compound	symmetry	case	method	remark	result	expt.
ordered In0.5Ga0.5	Pm-3m, No. 221	-	LDA	-	density of states N(E) averaged over approximately EF ± 0.2 eV 0.403 states/eV per atom; mean magnitude of the group velocity on the Fermi surface 14.41 10⁵ m/s	-
Ni2AuBi	Fm-3m	(110) surface, 4.4 Å film	GGA-PBE	-	work function 4.22 eV	-
SnGeSi10	Cm, No. 8	neutral silicon vacancy (site 2 of 6), supercell of 36 atoms	r²SCAN	-	average outward breathing displacement of the defect's nearest neighbours -0.210 Å; maximum atomic displacement in the host lattice 0.677 Å	-
CdHg2Se3	C2, No. 5	neutral selenium vacancy (2-fold site), supercell of 24 atoms	GGA-PBEsol	-	average outward breathing displacement of the defect's nearest neighbours -0.532 Å; maximum atomic displacement in the host lattice 0.613 Å	-
Hf2CN	R-3m	(10-10) surface, 4.6 Å film	LDA	-	density of states N(E) averaged over approximately EF ± 0.2 eV 0.521 states/eV per atom	-
calcium boride	Pm-3m, No. 221	(110) face, t_film = 11.7 Å	GGA-PBEsol	doubtful: it includes the strain energy of another functional's geometry	surface energy γ 3.11 J m⁻²	-
CsCl-type AlRh	-	substitutional zinc on the aluminum site, substituted fraction x = 1/16	AM05	doubtful	density of states N(E) averaged over approximately EF ± 0.4 eV 0.257 states/eV per atom	-
lithium cobaltate	P6_3mc, No. 186	(11-20) face, t_film = 4.3 Å	revTPSS	doubtful: it includes the strain energy of another functional's geometry	surface energy γ 2.30 J m⁻²	-
ordered In0.8Ga0.2P	R3m, No. 160	(11-20) face, t_film = 8.3 Å	HSE06	-	calculated band gap 1.99 eV	bulk In0.8Ga0.2P (alloy, F-43m): band gap 1.54 eV (single crystal, 300 K, direct, absorption)
MnFeSe2	P-3m1, No. 164	-	PET-OMat-S (machine-learned potential)	without LO-TO splitting	highest phonon wavenumber at q = 0 (without LO–TO splitting) 223 1/cm	-
V3GeN	Cmcm, No. 63	-	r²SCAN	-	average volume per atom 11.7 Å³/atom	-
lautite (CuAsS)	-	(010) face, t_film = 7.5 Å	r²SCAN	doubtful: it includes the strain energy of another functional's geometry	surface energy γ 0.46 J m⁻²	-
lanthanum hexaboride	Pm-3m, No. 221	substitutional neodymium on the lanthanum site, substituted fraction x = 1/4	r²SCAN	-	a-axis length 4.147 Å; average distance from the impurity site to the 24 nearest atoms 3.048 Å; ΔV/V (per-atom volumes) -0.419 %	-
ZnMn2Se4	I4_1/amd, No. 141	neutral zinc vacancy, pure-element reservoirs, 28-atom supercell	GGA-PBE	-	E_f 0.90 eV	-
La3ThZn2	Fmm2, No. 42	-	PET-MAD-S 1.6 (machine-learned potential)	doubtful: it relaxed to a cell whose proportions differ from the given one's by over 8%	ΔEf -0.20 eV per atom	-
WMoTe4	P21/m	Sb substituting for Te (site 4 of 4), 6.25% Sb	SCAN	-	density of states N(E) averaged over approximately EF ± 0.4 eV 0.281 states/eV per atom	-